Computed values

With r²SCAN+rVV10, we obtain for ZnCdTeSe(010) surface (space group Cc) (CdTe-terminated, with ZnSe beneath) an azimuthally averaged tensile surface stress of 0.4 N/m. Calculations on ordered Mg0.5Cd0.5Te(11-20) surface (space group R3m) (MgCdTe2-terminated, with MgCdTe2 beneath) with r²SCAN+rVV10 yield an azimuthally averaged tensile surface stress of 0.3 N/m. Calculations on Na3K2SiP3(100) surface (space group Pnma) (K-terminated, with Na beneath) with r²SCAN+rVV10 yield an azimuthally averaged tensile surface stress of 0.5 N/m. With DFT-r2SCAN, we obtain for HfMgN2(101) surface (space group I41/amd) (MgN-terminated, with HfN beneath) an azimuthally averaged tensile surface stress of -0.5 N/m. Calculations on Mg2Ba3Sb4(001) surface (space group C2/m) (Ba-terminated, with Sb beneath) with r²SCAN+rVV10 yield an azimuthally averaged tensile surface stress of -0.2 N/m. Calculations on the (001) surface of ErCo2B2 (space group I4/mmm) (ending in half a plane of Er over B) with DFT-r2SCAN yield an azimuthally averaged tensile surface stress of 0.8 N/m. Calculations on AlHo2Si2(121) surface (space group Immm) (Ho-terminated, with Si beneath) with DFT-r2SCAN yield an azimuthally averaged tensile surface stress of 1.2 N/m. With DFT-r2SCAN, we obtain for the (110) surface of ZrWMo (space group Imma) (ending in half a plane of WMo over Zr) an azimuthally averaged tensile surface stress of 3.2 N/m. Calculations on the (10-1) surface of TbO(OH) (space group P21/m) (ending in H over O) with DFT-r2SCAN (remark: 4f levels left out) yield an azimuthally averaged tensile surface stress of 1.3 N/m. Calculations on NbCaO4(001) surface (space group P-1) (terminated by 2 O, with Ca beneath) with DFT-r2SCAN yield an azimuthally averaged tensile surface stress of 0.2 N/m. With DFT-r2SCAN, we obtain for Al2CoSi2(010) surface (space group C2/m) (Al2CoSi2-terminated, with Al2CoSi2 beneath) an azimuthally averaged tensile surface stress of 2.7 N/m. With DFT-r2SCAN, we obtain for YPS4(101) surface (space group I41/acd) (terminated by 3 S, with Y2S2 and 2 S beneath) an azimuthally averaged tensile surface stress of 0.1 N/m. Calculations on AlCuSc2(100) surface (space group P4/mmm) (terminated by a half layer of CuAl, with 2 Sc beneath) with DFT-r2SCAN yield an azimuthally averaged tensile surface stress of 1.4 N/m. Calculations on Ru2NdP2(103) surface (space group I4/mmm) (Ru-terminated, with P beneath) with DFT-r2SCAN yield an azimuthally averaged tensile surface stress of 1.6 N/m. With DFT-r2SCAN, we obtain for Mg2Sr11Si10(010) surface (space group C2/m) (Mg2Sr11Si10-terminated, with Mg2Sr11Si10 beneath) an azimuthally averaged tensile surface stress of 0.4 N/m. Calculations on the (001) surface of Ti2Ge3Si (space group Pmma) (ending in Ge over Ti, pattern: 1 of 2 that end so) with DFT-r2SCAN yield an azimuthally averaged tensile surface stress of 2.0 N/m. Calculations on the (101) surface of SrIrPtSn2 (space group P4/nmm) (ending in half a plane of Sr over PtSn) with DFT-r2SCAN yield an azimuthally averaged tensile surface stress of 1.7 N/m. Calculations on the (10-10) surface of CaAgP (space group P-62m) (ending in half a plane of CaAgP over Ag) with DFT-r2SCAN yield an azimuthally averaged tensile surface stress of 0.1 N/m. With DFT-r2SCAN, we obtain for GaZnRh4Fe2(101) surface (space group P4/mmm) (terminated by a half layer of ZnGa, with 2 Rh beneath) an azimuthally averaged tensile surface stress of 2.0 N/m. With DFT-r2SCAN, we obtain for AlCe3C(111) surface (space group Pm-3m) (terminated by a half layer of C, with Ce3Al beneath) an azimuthally averaged tensile surface stress of 0.7 N/m. With r²SCAN+rVV10, we obtain for the (100) surface of TlAgTe (space group Pnma) (ending in Te over Ag) an azimuthally averaged tensile surface stress of 0.6 N/m. Calculations on Co5LaP3(100) surface (space group Cmcm) (Co5LaP3-terminated, with Co5LaP3 beneath) with DFT-r2SCAN yield an azimuthally averaged tensile surface stress of 0.9 N/m. Calculations on the (100) surface of Gd2NCl3 (space group Pbcn) (ending in Cl over Gd) with DFT-r2SCAN yield an azimuthally averaged tensile surface stress of 0.9 N/m. Calculations on the (001) surface of BaZnOS (space group Cmcm) (ending in half a plane of BaZnS over O) with DFT-r2SCAN yield an azimuthally averaged tensile surface stress of 0.7 N/m.